Calculated properties

The initial uptake of bis(ethylcyclopentadienyl)ruthenium after the inhibitor butylphosphonic acid (100 Pa; a layer with a one-molecule gap in each cell wherever it stays) on bare Ru(0001) as against amorphous Ta₂O₅ with 4.7 × 10¹⁴ OH/cm² (precursor at 10 Pa) was studied in transition-state theory on rev-vdW-DF2//r²SCAN+rVV10 (no better than guessing on published processes) (remark: this method missed its lab check on sticking probabilities; first steps on ideal surfaces, not a film's selectivity; one patch of a glass that a learned potential made; the slab has a lower form; this approach missed its lab check on selectivity; uptake on Ru(0001) is rough; uptake on Ta2O5 is rough), where its log10[uptake rate on Ru(0001) / uptake rate on Ta₂O₅] at 150 °C equals -0.5 and its log10[uptake rate on Ru(0001) / uptake rate on Ta₂O₅] at 250 °C equals -1.5.